DD-PBE0 on HSE06 geometries predicts that Sc on Ga's site next to interstitial N in wurtzite GaN (P63mc) (charge +1, spin 1, about Cs symmetry, nucleus: Ga with 4 N at 1.92 to 1.96 Å, 4.51 Å from the atom with the most spin, mean of 2 alike) has a C_Q(⁶⁹Ga) of -6.87 MHz and a Voronoi spin population of the atom of 0.003 electrons.
PBEsol on HSE06 geometries gives Ca on Ga's site next to Fe on Ga's site in β-Ga2O3 (C2/m) (charge -1, spin 5/2, on the Ga site with 6 O at a mean 2.00 Å and the Ga site with 6 O at a mean 2.00 Å, about C1 symmetry, nucleus: Ga with 4 O at 1.80 to 1.86 Å, 3.33 Å from the atom with the most spin) a C_Q(⁶⁹Ga) of -13.9 MHz and a Voronoi spin population of the atom of 0.017 electrons.